Simulation summary

SiGe$_5$N$_8$ [I-4] by PBE => electron effective mass 0.24 m_0
ScBi2SbTe6 [Cm], sheet, 1 layer by PBE+D3(BJ) (remark: doubtful) => EA 3.92 eV